Calculated properties

- w-AlN, Pd replacing Al (Pd_Al), charge 0, spin 3/2, about C3v symmetry, nucleus: N with 4 Al at 1.88 to 1.90 Å, 4.8 Å from the atom with the most spin, mean of 6 alike: r2SCAN on HSE06 geometries (remark: in a test radical the isotropic part was over 25% off the all-electron value) isotropic hyperfine parameter A_iso of ¹⁴N 0.92 MHz, ¹⁴N anisotropic hyperfine constant b (A∥ = a + 2b) 0.35 MHz